DFT results

Compound & Space group & System & Functional & Remark & Result & experiment \\
\hline
B20 cobalt monosilicide & - & uniaxial strain ∥ [111]: +2% & MACE-MPA-0 (machine-learned potential) & - & volume per atom 10.8 Å³ per atom & - \\
SiGe & P-6m2, No. 187 & - & r²SCAN & - & softest optical mode frequency at q = 0 (negative if unstable) 65.32 cm-1 & - \\
Pd2Co3Ni2 & R3m, No. 160 & - & GGA-PBEsol & - & a 2.572 angstrom; lattice constant c 43.32 angstrom; volumetric mass density 10.17 g/cm3; average distance from each atom to its closest neighbor 2.473 angstrom; shortest Co nearest-neighbour distance 2.414 angstrom; first-shell Co bond distance (max.) 2.626 angstrom & - \\
C12H12CrO6 & R3 & at 1.5 GPa & r2SCAN+D3(BJ) & doubtful: two programs disagree under rVV10 & volume strain εV -8.116 % & - \\
BAl3SbAs3 & P3m1, No. 156 & - & r²SCAN & - & D(E) averaged from about 0.2 eV below to about 0.2 eV above EF 0.063 states/eV per atom; Hill-averaged shear modulus GH 38.81 GPa; Young's modulus (Voigt–Reuss–Hill average) 99.06 GPa; elastic tensor component C11 118.3 GPa; elastic tensor component C12 52.20 GPa; elastic tensor component C13 35.79 GPa & - \\
PdO2F5 & P1 & +1.2% uniaxial strain along [001] & rev-vdW-DF2 & - & volume per atom 12.6 Å³ per atom & - \\
hafnia & P4_2/nmc, No. 137 & - & GGA-PBEsol & - & bulk modulus B0 201 GPa & HfO2 (PbCl2 type, Pnma): bulk modulus = 340 GPa \\
LiZrPt2 & P4/mmm & - & GGA-PBEsol & - & volume per atom 15.8 Å³ per atom & - \\